Calculated properties

Compound  Symmetry  Case  Functional  Remark  Result
amorphous InGaZnO4 surface with 6.9 OH groups per nm²  -  band of the Si-O stretch of OH bonded to Si (mixed with the bend of OH bonded to Ga and In; bend of OH bonded to two Zn; one mode per cell) at the reacting site after the step O-SiH3* + H2O → O-SiH2(OH)* + H2 (earlier: SiH3(NiPr2) binds at O-H and loses NiPr2 as HNiPr2), A_cell = 1.2 nm²  r²SCAN+rVV10  such values missed their lab check in r2SCAN+rVV10; one small patch, and a learned potential made the glass; the product may have lower forms  harmonic wavenumber 906 1/cm
monoclinic gallium(III) oxide  -  phosphorus dopant on an oxygen site, O site surrounded by 4 Ga atoms averaging 2.01 Å away, m_tot(q = +5) = 0 μB, m_tot(q = +4) = 1 μB  r2SCAN  it has rearranged away from the named sites; the same atoms are lower as another defect; one charge is never the lowest (negative U); an unsure charge correction; this method missed its lab check  (5+/4+) CTL above the VBM 1.88 eV; (5+/4+) CTL below the CBM 1.14 eV
diniobium nitride  P-31m  tantalum diffusion by exchange with a vacancy, replacing niobium, with a niobium-site vacancy as its partner  r2SCAN  -  QB(Ta, TS) from Bader charge analysis 0.85 e; Ta magnetic moment at the saddle point 0 μB; saddle-point relaxation volume -1.4 Å^3; nearest tantalum-nitrogen distance at the transition state 2.00 Å; nearest tantalum-niobium distance at the transition state 2.59 Å
monoclinic hafnia  -  lithium-tin pair (Li_i–Sn_Hf), energetically preferred configuration in each charge state  r2SCAN  not checked against measurements  charge-state +1 relaxation volume, Fermi level pinned to the valence band edge 3.6 Å^3; relaxation volume at charge +1, Fermi level at the bottom of the conduction band 4.5 Å^3; biaxial strain coefficient of the formation energy ((001) plane, tensile strain positive) in charge state +1, Fermi energy at the valence-band maximum -2 meV/%; ∂E_form/∂ε for [100] uniaxial loading with free lateral relaxation, tensile strain positive, charge +1, Fermi energy at the VBM -6 meV/%
pristine Ir(111)  -  band of the Mo-O stretch of O bonded to Ir and Mo (one mode per cell) at the reacting site after the step MoO2Cl* → MoO2* + Cl* (earlier: MoO2Cl2 dissociates at its bond to Cl), A_cell = 1.0 nm²  r²SCAN+rVV10  not checked against measurements; the product may have lower forms  integrated IR absorption intensity per cell, polarised along the surface normal 0.2 km/mol
monoclinic ZrO2  P21/c  Ge on Zr's site next to Si on Zr's site, charge +1, spin 1/2, about C1 symmetry, nucleus: Si with 4 O at 1.64 to 1.68 Å, part of the defect, 2.84 Å from the atom with the most spin  PBEsol on HSE06 geometries  -  site spin magnetisation (Voronoi-cell integration) -0.002 electrons
α-cristobalite SiO2(101) with 4.9 F per nm²  -  etch step (*O)SiF3 + ClF3(g) → *OClF2 + SiF4(g) (ClF3 breaking the last Si-O back bond; once the site has reacted with 2 HF), 1.63 nm² cell  HSE06-D3(BJ)//r²SCAN+rVV10 with a ωB97M-V cluster correction  not checked against measurements; a better way to the gas may need less; other bonds change too  desorption energy of the gas-phase product 0.25 eV
adsorbed Cl atom on the Rh(110) surface  -  Cl at its most stable site, 1.6 atoms/nm²  rev-vdW-DF2  this method missed its lab check on pure metals  E_ads (Cl, ref. HCl − ½ H2 gas), negative if exothermic -1.43 eV
non-crystalline In–Ga–Zn oxide with [In]:[Ga]:[Zn] = 4:1:1  -  O atom (bonded to 3 In and 2 Zn; 3.55 Å from the defect) at interstitial H (charge +1; as a hydroxyl; nearest metals Ga at 2.6 Å, In at 2.6 Å, In at 2.8 Å, In at 3.0 Å and In at 3.3 Å)  HSE06 on r²SCAN geometries  such values missed their lab check; a learned potential made the glass; the structure isn't a minimum in HSE06; includes a lasting rearrangement of the glass  ¹⁷O QCC (C_Q) 2.70 MHz
aluminium phosphide  F-43m  under uniaxial tension along [100], all other stress components relaxed  r2SCAN  -  d(Al–P) of the most stretched bond at tensile strain ε = 27.5% 2.536 Å; d(Al–P) of the most stretched bond at tensile strain ε = 30% 2.558 Å
tetragonal (P42/nmc) HfO2 co-doped with 3.12 at.% Ca and 6.25 at.% Ta (cation basis)  -  0 GPa, Hf29Ta2CaO64 quasirandom supercell, single configuration  PBEsol  the same calculation in r2SCAN+rVV10 missed its lab check; the tetragonal cell is distorted, and is tetragonal only on average  energy difference from the polar Pca2_1 phase, E − E(Pca2_1) 50.9 meV per formula unit
polar orthorhombic (Pca21) ZrO2 with uncompensated vacancies on 3.12% of the O sites  -  (001) film at +2% biaxial strain, Zr32O62 cell, uniform polarization reversal with oxygen crossing the cation planes, through Pbcm  r²SCAN+rVV10  not checked against measurements  ferroelectric switching barrier 106.6 meV per formula unit; energy offset of the reversed-polarization state from the starting state, without dopant migration 2.0 meV per formula unit; half the switched polarization along c 66.7 μC/cm2
silicon (100) surface in the 2×1 reconstruction with one hydrogen atom bonded to each dimer atom  -  surface Si atom (bonded to 3 Si, and to Sb of the adsorbate; level with the adsorbate-free surface's top heavy atom) beside the adsorbed product of the step Si-H* + Sb(NMe2)3 → Si-Sb(NMe2)2* + HNMe2, surface coverage 0.85 nm⁻²  r²SCAN on r²SCAN+rVV10 geometries  the product may have lower forms  Bader atomic charge q(Si) in the electronic ground state -0.06 e
oxygen vacancy (V_O) in the vicinity of the HfO2/GaAs(110) interface  -  3.2 Å from the upper (110) face of GaAs, interface 1, into amorphous HfO2, 4 Hf bonded  TASK  one site in one model; a lower structure may be missing; the same calculation in HSE06 missed its lab check  effective correlation energy U for defect charge q = +1 0.05 eV
unsupported (101) nanosheet comprising 8 cationic layers of orthorhombic Pca21-Hf0.5Zr0.5O2  -  P ∥ c, alternating Hf/Zr planes, 1 O_ads (peroxo) per face per 37 Å²  one-shot HSE06 on r²SCAN+rVV10 orbitals and geometries  this method missed its lab check; it may have no barrier to the lower form; only metastable; the k-mesh can miss a band edge  ionization energy from the bulk VBM at the positive polar surface 7.04 eV; ionisation energy from the bulk band edge (polarisation's negative face) 9.26 eV
cubic yttria  Ia-3  copper dopant on an yttrium site, charge -1, spin 1/2, on the Y site with 6 O at a mean 2.28 Å, about C1 symmetry, nucleus: Y with 6 O at 2.24 to 2.37 Å, 4.06 Å from the atom with the most spin  r²SCAN on HSE06 geometries  hardly checked against measurements for such a metal; the isotropic part lacks core polarization  A_iso(⁸⁹Y) -1.65 MHz; ⁸⁹Y dipolar hyperfine coupling constant T (A∥ = A_iso + 2T) -0.34 MHz